Calculated properties

When Al on Hf's site next to interstitial Cu in monoclinic HfO2 (P21/c) (charge +1, spin 1/2, about C1 symmetry, nucleus: Cu with 5 O at 1.90 to 2.30 Å, 1 Al at 2.49 Å and 1 Hf at 2.69 Å, part of the defect and with the most spin) is calculated with r2SCAN on HSE06 geometries (remark: transition-metal guests' couplings missed their lab check; the orbital term is left out, and may be large), the dipolar ⁶³Cu hyperfine coupling A_dip (A∥ = A_iso + 2A_dip) is -232 MHz.